{"compound": "2H-MoS2", "system": "H interstitial adjacent to Cl replacing S (H_i–Cl_S), 2H polytype, at the measured lattice, charge 0, Cs symmetry", "method": "DFT (PBEsol)", "H-Mo bond distance at the defect site [Å]": 1.641}